Simulation summary

When a (11-20)-oriented O6PbRaTe surface (P312) (5.5 Å thick film) is calculated with PBEsol, the VBM depth below vacuum is 6.8 eV.

When the Ta-V-Au compound Ta3V8Au (P3m1) is calculated with r2SCAN, the length of lattice vector a is 5.025 angstrom and the cell parameter along the c axis is 8.108 angstrom.

We ran PBEsol on the (100) surface of cesium nickel bromide (Cs2NiBr5) (I4mm) (15.0 Å thick film) and found that its maximum site-projected spin moment is 0.655 μB.

When the (11-20) surface of cesium scandium sulfide (CsScS2) (R3m) (9.6 Å thick film) is calculated with MGGAC, the electron affinity (EA) is 1.7 eV.

When the (010) surface of cadmium mercury zinc selenide (CdHg2Zn2Se5) (Imm2) (8.3 Å thick film) is calculated with PBEsol, the electron affinity (EA) is 4.5 eV.

When As5Sc6Te (C2/m) is calculated with HISS, the mean density of states in a window of roughly ±0.4 eV centred on E_F is 0.163 states/eV per atom.

When Ge2O12SiZn6 (P1) is calculated with r2SCAN+D3(BJ), the direction-averaged optical dielectric constant is 3.179 and the long-wavelength refractive index n_∞ averaged over polarisation directions is 1.783.

We ran PBEsol on the (010) surface of W-Rh compound WRh5 (Amm2) (4.1 Å thick film) and found that its work function Φ is 4.6 eV.

We ran r2SCAN0 on Cl4O2PuRb2 (C2/m) (remark: doubtful) and found that its computed widest band gap in the vicinity of the Fermi level is 4.132 eV and its computed E_gap (HOMO-LUMO) is 4.132 eV.

We ran r2SCAN on cesium lanthanum lead fluoride (CsLaPbF6) (P321) and found that its V/N is 17 Å³ per atom.

When a neutral Au vacancy in La-Pt-Au compound La4Pt3Au (Pm-3m) (32-atom supercell) is calculated with PBEsol, the mean density of states in a window of roughly ±0.4 eV centred on E_F is 0.542 states/eV per atom.

When the (001) surface of GdInO3 (Pnma) (8.3 Å film) is calculated with PBEsol, the VBM depth below vacuum is 5.8 eV.

We ran PBEsol on the (110) surface of ruthenium iron iridium silicide (RuFeIrSi) (F-43m) (6.2 Å thick film) and found that its work function Φ is 4.9 eV.

When La on the Ca site in Ba-Ca-Mg compound BaCaMg (C2/m) (site fraction 1/12) is calculated with r2SCAN, the length of lattice vector a is 12.23 angstrom, the lattice parameter b is 7.111 angstrom, the cell parameter along the c axis is 7.458 angstrom, the average distance from the impurity site to the 12 nearest atoms is 3.864 angstrom and the relative variation of the volume per atom is -0.323 %.

When the (100) surface of Mg-La-Y compound Mg5LaY2 (I4/mmm) (5.3 Å thick film) is calculated with HISS (remark: doubtful: it includes the strain energy of another functional's geometry), the surface energy per unit area is 0.9 J m⁻².

We ran HSE06 on Pb on the Li site (next to 1 As, 3 Li and 2 Sb) in AsCs2Li4Sb (Pmm2) (site fraction 1/16) (remark: doubtful) and found that its total spin magnetic moment of the cell is 0.250 μB and its maximum site-projected spin moment is 0.038 μB.

We ran mBEEF on Au on the Cr site (4-fold site) in chromium carbide (Cr23C6) (Fm-3m) (site fraction 1/23) and found that its mean density of states in a window of roughly ±0.4 eV centred on E_F is 0.769 states/eV per atom.

When Sn on the Pd site (site 1 of 4) in palladium telluride (Pd20Te7) (R-3) (site fraction 1/20) is calculated with HSE06, the mean density of states in a window of roughly ±0.4 eV centred on E_F is 0.350 states/eV per atom.

When Se on the S site (site 6 of 8) in tantalum tungsten molybdenum sulfide (Ta2WMoS8) (P3m1) (site fraction 1/32) is calculated with optB88-vdW, the mean density of states in a window of roughly ±0.4 eV centred on E_F is 0.333 states/eV per atom.

We ran HSE12 on a (010)-oriented CKN surface (Cc) (10.9 Å thick film) and found that its computed minimum direct energy gap is 6.832 eV.

When a (010)-oriented As2BIn3Sb2 surface (Cm) (6.3 Å thick film) is calculated with HSE06, the computed minimum direct energy gap is 0.789 eV.

When MgMn2P2O8F2 (P1) is calculated with LAK, the computed widest band gap in the vicinity of the Fermi level is 1.376 eV and the computed E_gap (HOMO-LUMO) is 1.376 eV.

When the Y-Pd-Al compound Y2Pd2Al (P4/mbm) is calculated with SevenNet-0 (machine-learned potential), the enthalpy of formation is -0.8 eV per atom.

We ran GW (G₀W₀@HSE06) on Mg2Cd2S3Se (P3m1) and found that its computed widest band gap in the vicinity of the Fermi level is 2.808 eV and its computed E_gap (HOMO-LUMO) is 2.808 eV.

We ran r2SCAN on barium calcium nickel silicide (BaCaNi2Si2) (P4mm) and found that its length of lattice vector a is 3.982 angstrom and its cell parameter along the c axis is 8.804 angstrom.

We ran TASK on ScSe5 (Cmcm) (remark: doubtful) and found that its mean density of states in a window of roughly ±0.4 eV centred on E_F is 0.333 states/eV per atom.

We ran MACE-MPA-0 (machine-learned potential) on the (100) surface of BaCu2Si (Pmmn) (12.5 Å film) and found that its surface energy per unit area is 0.8 J m⁻².

When a (11-20)-oriented film of Ag-Zn-Ga compound AgZnGa (thickness ≈ 9 Å, Au substituted for the outermost Ag) is calculated with PBEsol, the average distance from each atom to its closest neighbor is 2.629 angstrom, the separation of the outermost nuclei along the surface normal is 7.440 angstrom and the distance from a substituted site to the nearest host atom in the film is 2.599 angstrom.

When a (11-20)-oriented AsHgP surface (P3m1) (7.0 Å thick film) is calculated with r2SCAN, the electron affinity (EA) is 4.5 eV.

We ran SevenNet-l3i5 (machine-learned potential) on scandium indium gallium nitride (Sc2In2GaN5) (Immm) (remark: without LO-TO splitting) and found that its highest phonon wavenumber at q = 0 (without LO–TO splitting) is 601 1/cm.

When MgRu2Al3 (P4/mmm) is calculated with PBEsol, the elastic constant C33 is 127.8 GPa, the elastic constant C44 is 103.9 GPa, the Poisson's ratio from the Hill-averaged bulk and shear moduli is 0.220, the polycrystalline longitudinal elastic wave velocity v_l is 6.387 km/s, the transverse sound velocity v_t of the polycrystalline aggregate is 3.826 km/s and the θ_D^el is 515.0 K.

We ran PET-OMat-S (machine-learned potential) on the (11-20) surface of PdAu3Sn6 (P3m1) (6.8 Å film) and found that its surface energy per unit area is 0.5 J m⁻².